Computed values

amorphous InGaZnO4 generated with a cooling rate of 3 K/ps, In atom (bonded to 5 O; 3.74 Å from the defect) at an O vacancy holding one H (charge +1; as H on metal; the missing O was bonded to 1 Ga and 3 Zn; nearest metals Ga at 1.8 Å, Zn at 1.9 Å, Zn at 2.9 Å, Zn at 3.1 Å and Ga at 3.3 Å) by r²SCAN (remark: such values missed their lab check, which had only other elements; a learned potential made the glass; includes a lasting rearrangement of the glass) -> ¹¹⁵In quadrupole coupling C_Q (eQV_zz/h) 232 MHz, EFG asymmetry parameter η 0.77
atomic F adsorbed on α-cristobalite SiO2(101) with 4.9 Cl per nm², coverage 0.61 per nm², reacted: on 1 Si, Cl came loose from the slab, and in the surface 1 Si-Cl bond opened by rev-vdW-DF2//r2SCAN+rVV10 (remark: not checked against measurements; other products may be lower) -> reactive adsorption energy from the gas (negative if exothermic) -2.53 eV